PBEsol at r²SCAN's lattice gives the hafnium–nitrogen complex (Hf_In–N_O) in bixbyite In2O3 (charge 0, C1 symmetry) a N-Hf bond distance at the defect site of 2.075 Å.